According to PBE-D4, Mg(pyz)2(TiF₆) under +1% strain has a free diameter of the channel bottleneck of 3.59 angstrom, a binding energy Eb of adsorbed CO₂ of 46.4 kJ mol⁻¹, a binding energy Eb of adsorbed C₂H₂ of 50.0 kJ mol⁻¹ and a xenon binding strength of 31.6 kJ mol⁻¹.

According to the DFT code (rVV10), the pyrazine-bridged coordination polymer [Zn(SiF₆)(C4H4N2)2] has a free diameter of the channel bottleneck of 3.50 angstrom, a binding energy Eb of adsorbed CO₂ of 55.5 kJ mol⁻¹, a binding energy Eb of adsorbed C₂H₂ of 60.0 kJ mol⁻¹ and a xenon binding strength of 45.9 kJ mol⁻¹.